formula, space group, method, remark, formation energy [eV/atom]
WCr₂, "P6₃/mmc, no. 194", MS-B86bl, doubtful: it includes the strain energy of another functional's geometry, 0.2
BeGeN₂, "Pna2₁, no. 33", optB86b-vdW, doubtful: it includes the strain energy of another functional's geometry, -0.7
Sc₂ZnAl₃, "P6₃/mmc, no. 194", DFT (r2SCAN), -, -0.5
Y₆N₅F, "C2/m, no. 12", AM05, doubtful: it includes the strain energy of another functional's geometry, -2.1